crystal, symmetry, system, method, remark, surface energy [J m⁻²], experimental value
(112̄0)-oriented HfSnGe₂ surface, "R3m, No. 160", film thickness 17.4 Å, DFT-r2SCAN, doubtful: it includes the strain energy of another functional's geometry, -0.50, -
(112̄0)-oriented WC-type niobium mononitride surface, -, film thickness 5.9 Å, DFT-PBE, -, 2.82, -
YAuGe, P63mc, "(11-20) surface, 4.5 Å film", DFT-PBE, -, 1.13, -
(100)-oriented monoclinic tungsten diphosphide surface, -, film thickness 3.7 Å, vdW-DF2, doubtful: it includes the strain energy of another functional's geometry, 1.21, -
(010)-oriented HfY₂SiO₇ surface, "Cm, No. 8", film thickness 13.8 Å, DFT-PBE, doubtful: it includes the strain energy of another functional's geometry, 1.10, -
(100)-oriented cobalt aluminide surface, "Pmmn, No. 59", film thickness 5.4 Å, DFT-PBE, -, 1.90, -
beta-Ga2O3, C2/m, "(100) surface, 11.9 Å film", PET-OMat-S (machine-learned potential), -, 0.45, -
zinc-blende InP, F-43m, "(110) surface, 18.7 Å film", PBE+D4, doubtful: it includes the strain energy of another functional's geometry, 0.82, "surface energy 0.86 J/m² (single crystal, (110) face, indentation bend fracture)"
GeHfO4, P21/m, "(010) surface, 7.8 Å film", DFT-PBE, doubtful: it includes the strain energy of another functional's geometry, 0.50, -
(010)-oriented ordered Sn₀.₅Si₀.₅O₂ surface, "Pc, No. 7", film thickness 10.7 Å, DFT-r2SCAN, doubtful: it includes the strain energy of another functional's geometry, 0.84, -
(110)-oriented cubic gallium antimonide surface, -, film thickness 4.3 Å, DFT-PBEsol, -, 0.47, -
(001)-oriented α-cristobalite silicon dioxide surface, "P4₃2₁2, No. 96", film thickness 5.3 Å, DFT (LDA), doubtful: it includes the strain energy of another functional's geometry, 2.14, "SiO2 (amorphous): mean surface energy 0.26 J/m² (296 K, total surface energy (enthalpy), heat of solution)"
(101)-oriented titanium diantimonide surface, "I4/mcm, No. 140", film thickness 6.5 Å, DFT (LDA), doubtful: it includes the strain energy of another functional's geometry, 1.17, -
(101)-oriented ZnIr₂B₂ surface, "I4/mmm, No. 139", film thickness 8.6 Å, MACE-MPA-0 (machine-learned potential), -, 1.87, -
(112̄0)-oriented In₄NP₃ surface, "R3m, No. 160", film thickness 10.2 Å, DFT-PBEsol, doubtful: it includes the strain energy of another functional's geometry, 0.56, -
(110)-oriented B2 InRh surface, -, film thickness 6.8 Å, MACE-MPA-0 (machine-learned potential), -, 1.13, -
NbP, I41md, "(110) surface, 7.0 Å film", DFT (LDA), doubtful: it includes the strain energy of another functional's geometry, 2.63, -
NaLaO2, I41/amd, "(001) surface, 14.2 Å film", r2SCAN+rVV10, doubtful: it includes the strain energy of another functional's geometry, 0.63, -
(100)-oriented molybdenum diphosphide surface, "C2/m, No. 12", film thickness 7.4 Å, DFT-r2SCAN, doubtful: it includes the strain energy of another functional's geometry, 1.57, -
(112̄0)-oriented Be₄CdS₃Se₂ surface, "R3m, No. 160", film thickness 7.2 Å, DFT-r2SCAN, -, 0.36, -
(0001)-oriented iron(III) oxide surface, "R3̄c, No. 167", film thickness 4.4 Å, DFT-PBEsol, doubtful, 1.19, "Fe2O3 (haematite, R-3c): mean surface energy 1.357 J/m² (surface free energy in vacuo)"
(101)-oriented CuIr₂ surface, "I4/mcm, No. 140", film thickness 7.1 Å, PET-OMAD-S (machine-learned potential), -, 1.46, -
(010)-oriented h-Al₂Ti surface, -, film thickness 18.2 Å, EAM (force field), -, 1.09, -
(100)-oriented MnP-type nickel germanide surface, -, film thickness 10.6 Å, DFT-PBEsol, -, 2.04, -